Calculated properties

Crystal  System  Functional  Remark  Energy of the substitutional Ag above the most stable state of Ag there [eV]  Energy of the pair of substitutional Ag and a vacancy on Rh sites above the most stable state of Ag there [eV]
Ag diffusion along the coincidence interface of Rh(111) with Al-terminated α-Al2O3(0001)  matched at 3:1 surface cells, rotated by 30°, Al2O3 strained by -2.2% and -2.2%  r²SCAN  this method missed its lab check; an idealized interface; the cell's two interfaces act on each other across the thin layer  0.00  0.30